{"compound": "silicon dangling bond with two N neighbors and one O neighbor, near the interface between Si(001) and Si2N2O", "system": "3.5 Å into the amorphous Si2N2O from interface 1, total charge 0, reaction: Si-H + HF → Si-F + H2", "method": "DFT-HSE06", "remark": "one path at one site in one model; not checked against measurements", "energy of the initial state with respect to a lone neutral passivated site and a free HF molecule [eV]": 0.13, "transition state (TS) energy with the non-interacting neutral passivated defect and HF gas molecule as the reference [eV]": 1.64, "reaction energy at infinite separation of reactants and products [eV]": -1.10}
{"compound": "one In atom on free-standing monolayer 1T-PtSe2 with two Se vacancies, one in each face and as close as they can be", "method": "r2SCAN+rVV10", "remark": "this method missed its lab check; may not be converged", "binding energy at the most stable site, relative to the free atom (positive = bound) [eV]": 3.49, "ETS − E_free atom for penetration through the sheet [eV]": -2.54, "energy relative to bulk In at its deepest site [eV]": -0.85, "energy of the penetration transition state referenced to bulk In [eV]": 0.11, "energy at the most stable site relative to an adatom on the pristine sheet [eV]": -1.77, "transition-state energy for passing through the sheet, relative to an adatom on the pristine sheet [eV]": -0.81}
{"compound": "hydroxyl-terminated alpha-Al2O3(0001) with 5.1 terminal and 5.1 bridging OH groups per square nanometer", "system": "surface Al atom (bonded to 6 O; 3.3 Å below the surface's top heavy atom; one of 14 alike)", "method": "HSE06 ΔSCF on r2SCAN+rVV10 geometries", "Al 2p3/2 core-level shift with respect to the substrate line [eV]": -0.27}
{"compound": "gas-phase electron-impact dissociative ionization AlCl(NH2) + e⁻ → NH2⁺ + AlCl + 2e⁻", "method": "PBE0-D3(BJ)//ωB97X-D3(BJ)", "remark": "not checked against measurements", "reaction threshold energy from thermochemistry at 0 K [eV]": 13.61}
{"compound": "clean Si(001)-(2×1) surface", "system": "band of the bend of SiH bonded to three Si (2 modes per cell) at the reacting site after the step SiH3CH3(g) → SiH2CH3* + H* (at neighbouring atoms of two dimers in one row (bare Si and bare Ge)), cell area 2.4 nm²", "method": "r2SCAN+rVV10", "remark": "not checked against measurements; this method's intensities are noisy on Si and Ge, and weak ones by twofold or more; the product may have lower forms", "IIR per cell (E ⊥ surface) [km/mol]": 0.1}
{"compound": "Si-terminated tetragonal WSi2(112) with one W atom 3.1 Å below the surface replaced by As", "system": "arsenic relaxes away from the ideal site", "method": "r2SCAN+rVV10 on rescaled rev-vdW-DF2 geometries", "remark": "the same calculation in rev-vdW-DF2 missed its lab check on pure metals; metastable, as a structure with a displaced host atom lies lower", "E_form(As_W) with respect to AsH3(g) − 3/2 H2(g) and solid W [eV]": 3.41, "seg. energy (ref. like site at depth 5.1 Å, negative favors this site) [eV]": -0.91}
{"compound": "threefold-coordinated Si with back bonds to one Ge, one O and one Si near the interface of HfO2/SiO2 on Si-strained Si0.75Ge0.25(001)", "system": "0.6 Å into the Si0.75Ge0.25 from interface 1, the upper (001) face of Si0.75Ge0.25 against SiO2, total charge +1, reaction: Si-H + H on an anion → bare Si + H2", "method": "DFT-r2SCAN", "remark": "one path at one site in one model; the reactants have a lower arrangement; the same calculation in HSE06 missed its lab check", "initial-state energy relative to an isolated neutral dangling bond, gas-phase H2 and a hole at the valence-band maximum of Si0.75Ge0.25 [eV]": 0.16}
{"compound": "amorphous In-Ga-Zn oxide (In:Ga:Zn = 3:1:2)", "system": "O atom (bonded to 1 In and 3 Zn; 2.84 Å from the defect) at an O vacancy holding one H (charge +1; as H on metal; the missing O was bonded to 1 In, 1 Ga and 2 Zn; nearest metals Ga at 1.7 Å, In at 2.2 Å, Zn at 2.9 Å, Zn at 3.0 Å and Zn at 3.0 Å)", "method": "LAK on r2SCAN geometries", "remark": "such values missed their lab check; a learned potential made the glass; includes a lasting rearrangement of the glass", "¹⁷O quadrupolar coupling constant C_Q [MHz]": -3.18}
{"compound": "otherwise H-covered 4H-SiC(11-20)", "system": "reaction SiHCl3(g) → SiHCl2* + Cl* (dissociative adsorption; SiHCl2 goes to the C atom and Cl to the Si atom) at two bonded surface atoms (bare Si and bare C), 1.07 nm² cell", "method": "HSE06-D3(BJ)//r2SCAN+rVV10", "remark": "r2SCAN+rVV10 missed its lab check on barriers", "activation barrier relative to the adsorbed state [eV]": 0.00, "transition-state energy relative to the separated reactants [eV]": -0.70, "ΔE‡_rev [eV]": 2.11, "max(Ej − Ei) over all states i and later states j of the reaction path [eV]": 0.00}
{"compound": "amorphous ternary oxide containing gallium and zinc in a mole ratio of 2 to 1", "system": "Ga atom (neighbours O at 1.79, 1.84 and 1.90 Å; H at 1.64 Å; nearest metal Ga at 3.00 Å; 1.64 Å from the defect) at an O vacancy holding one H (charge +1; as H on metal; the missing O was bonded to 3 Ga; nearest metals Ga at 1.8 Å, Ga at 2.0 Å, Ga at 2.3 Å, Ga at 3.3 Å and Zn at 3.4 Å)", "method": "HSE06 on r2SCAN geometries", "remark": "such values missed their lab check; a learned potential made the glass", "C_Q(⁷¹Ga) [MHz]": 21.2, "asymmetry parameter of the nuclear quadrupole interaction": 0.36}
{"compound": "reaction Ti(CH3CH(CH3)O)* → Ti(CH3C(CH3)O)* + H* on Si-terminated C54-TiSi2(111)", "method": "r2SCAN+rVV10//rev-vdW-DF2", "remark": "this method puts whole depositions too far uphill", "reaction energy for separately adsorbed reactants and products [eV]": 0.57}
{"compound": "bare molybdenum(110)", "system": "reaction BuSH → SBu* + H* (by S-H scission; BuSH = butanethiol), 1.12 nm² supercell", "method": "RPBE//r2SCAN+rVV10", "remark": "not checked against measurements", "ΔE, separated reactants → adsorbed products [eV]": -2.25}
{"compound": "H at a subsurface interstitial site of Sc-terminated ScSi(010)", "system": "axes c < a < b, 1.7 H atoms/nm², most stable site 2.15 to 4.3 Å deep", "method": "rev-vdW-DF2", "vertical position of H above the clean surface's outermost atoms [angstrom]": -3.82, "minimum H–Sc interatomic distance [angstrom]": 2.14, "minimum H–Si interatomic distance [angstrom]": 2.48, "Bader charge of the hydrogen atom [e]": -0.58}
{"compound": "gas-phase reaction ReCp(CO)2(NMe3) → ReCp(CO)2 + NMe3", "method": "ωB97M(2)//PBE0-D3(BJ)", "remark": "not checked against measurements", "BDE at 298 K [kJ mol⁻¹]": 193.3}
{"compound": "amorphous Ta2O5 film surface with an areal OH density of 4.7/nm²", "system": "tetraisopropoxohafnium adsorbed, 1.27 nm² periodic slab, gas held at 10 Pa", "method": "transition-state theory on optB88-vdW//r2SCAN+rVV10", "remark": "not checked against measurements; one patch of a glass that a learned potential made; the adsorbed molecule has a nearly broken bond; the slab has a lower form", "log10 of the equilibrium site occupancy (fraction of sites) by the intact molecule at 250 °C, neglecting reactions": 0.0}
{"compound": "electron-impact dissociative attachment of ReO3Cl gas forming ReO3 and Cl⁻", "method": "ωB97M-V//ωB97X-D3(BJ)", "remark": "not checked against measurements", "reaction threshold energy from thermochemistry at 0 K [eV]": 0.50}
{"compound": "polar o-phase ZrO2 with Si replacing 12.5% of the cations plane by plane, in adjacent cation planes normal to its a axis", "system": "σ = 0, Zr28Si4O64 supercell", "method": "HSE06 on r2SCAN+rVV10 geometries", "remark": "not checked against measurements", "calculated energy gap (counting any defect levels) [eV]": 5.1}
{"compound": "two-layer heterostack of H-MoSTe atop WSe2 with an AbA CbC stacking sequence and S below and Te above the upper layer's Mo plane", "system": "sites labeled bottom to top, uppercase for anions and lowercase for cations, strained to the same lattice parameter", "method": "HSE06-D3(BJ) on r2SCAN+rVV10 geometries", "remark": "not checked against measurements; sensitive to the layer spacing, which this method didn't relax", "ΔE_tot w.r.t. AbA BaB stacking [meV per unit cell]": 8.74}
{"compound": "cubic boron phosphide", "method": "HSE06 (partly with r2SCAN force constants) + Boltzmann transport (3- and 4-phonon scattering)", "remark": "only informally compared with measurements", "κph at 300 K for monoisotopic material [W/m·K]": 608}
{"compound": "the reaction Al(CH3)F* → Al(CH3)* + F* on Al/Rh-terminated RhAl(110)", "method": "optB88-vdW//rev-vdW-DF2", "remark": "the same calculation in rev-vdW-DF2 missed its lab check", "activation barrier relative to the adsorbed reactant [eV]": 0.75}
{"compound": "amorphous Ga-Zn oxide (Ga:Zn = 5:1)", "system": "O atom (bonded to 3 Ga and 1 Zn at 1.95 to 2.21 Å), defect-free, quenched sample 1", "method": "HSE06 on r2SCAN geometries", "remark": "such values missed their lab check; a learned potential made the glass", "¹⁷O quadrupolar coupling constant C_Q [MHz]": 3.33}
{"compound": "AlHCl2 adsorbed on Al/Sc-terminated Al3Sc(111)", "method": "detailed balance with unit sticking on r2SCAN+rVV10//rev-vdW-DF2", "remark": "the same calculation in rev-vdW-DF2 missed its lab check on binding energies", "log10 of the desorption rate constant in s⁻¹ at 200 °C": -1.7, "log10 of the desorption rate constant in s⁻¹ at 300 °C": 1.5, "log10 of the desorption rate constant in s⁻¹ at 400 °C": 3.6}
{"compound": "SiIN(CH3)2 adsorbed on Si-terminated ZrSi2(021) (axes c < a < b)", "method": "optB88-vdW//rev-vdW-DF2", "remark": "the same calculation in rev-vdW-DF2 missed its lab check", "formation energy against CH4(g), NH3(g), SiH4(g), HI(g) and H2(g) [eV]": -0.59}
{"compound": "polar orthorhombic (Pca21) Hf0.5Zr0.5O2 with Al on 6.25% of the cation sites, Ga on 6.25% of the cation sites and compensating vacancies on 3.12% of the O sites", "system": "stress-free, one quasi-random Hf14Zr14Al2Ga2O62 cell, single domain, axis 1 the long one and 3 along the polarization as counted from fluorite", "method": "DFT (LDA)", "remark": "not checked against measurements", "elastic constant C44 [GPa]": 63, "elastic constant C55 [GPa]": 56, "elastic constant C66 [GPa]": 79}